Calculated properties

Q: What does rev-vdW-DF2 give for BHF on Mo(111) (remark: this method missed its lab check)?
A: The formation energy (gas-phase references: BH$_3$, HF, H$_2$) is -2.96 eV.

Task: estimate the HSE result for the molecular N$_2$ interstitial defect in low-density a-InGaZnO$_4$ (5.53 g/cc) (at a site beside a void where it rests at charge 0 as an N2 molecule, with N bonded to no metal, and N bonded to no metal, Fermi level at the conduction band minimum, against N2 gas) (remark: a learned potential made the glass; not checked against measurements; without dispersion; one site in one model).
Answer: formation energy in charge state 0 0.25 eV

Q: What does RPBE//rev-vdW-DF2 give for tmm adsorbed on Ru(10-11) (tmm: trimethylenemethane) (remark: the same calculation in rev-vdW-DF2 missed its lab check)?
A: The formation energy w.r.t. CH$_4$(g) + H$_2$(g) is 3.81 eV.

Q: What does optB88-vdW//rev-vdW-DF2 give for O adatom on Rh(111) precovered with 9.9 O atoms per nm² (1.01 nm² cell) (remark: the same calculation in rev-vdW-DF2 missed its lab check on clean surfaces)?
A: The formation energy w.r.t. H$_2$O(g) + H$_2$(g) is 1.58 eV and the E$_{ads}$ − E$_{ads}$(clean surface), positive if weaker is 1.42 eV.